Simulation summary

[r²SCAN] α-thorium pyrophosphate: heat of formation = -3.0 eV per atom
[r²SCAN] CaYPd2Si4 in Amm2: heat of formation = -0.8 eV per atom
[r²SCAN] Na3Ag2HP4O14 in P-1: heat of formation = -2.0 eV per atom
[r²SCAN+rVV10] KPbSnCl5 in C2/c: heat of formation = -1.5 eV per atom
[r²SCAN] Rh2NbIn in P4/mmm: heat of formation = -0.5 eV per atom
[r²SCAN] LaCuMg2Se4 in Cmcm: heat of formation = -1.5 eV per atom
[r²SCAN] K2Be2SnF8 in R-3m: heat of formation = -3.1 eV per atom
[r²SCAN] MgAgAu2 in I4/mmm: heat of formation = -0.4 eV per atom
[r²SCAN] Ba2Pt8P in Amm2: heat of formation = -0.7 eV per atom
[r²SCAN] CaSc2In9 in P4/mmm: heat of formation = -0.4 eV per atom
[r²SCAN] Sr2CuAu4Al3 in P-4m2: heat of formation = -0.6 eV per atom
[r²SCAN] CaMg2 in Fd-3m: heat of formation = -0.1 eV per atom [measured: CaMg2 (Laves phase, P63/mmc): formation enthalpy -40.2 kJ/mol (298 K, Sn solution calorimetry)]